Task: estimate the transition-state theory on optB88-vdW//r2SCAN+rVV10 result for H2 adsorbed on amorphous SiO2 with 4.1 OH per nm², carrying the product of Mo(CO)6 → Mo(CO)5* + CO (1.45 nm² cell, gas at 10 Pa) (remark: not checked against measurements; one patch of a glass that a learned potential made; the slab has a lower form).
Answer: log10 of the equilibrium fractional coverage by the intact molecule, ignoring reactions (250 °C) -6.0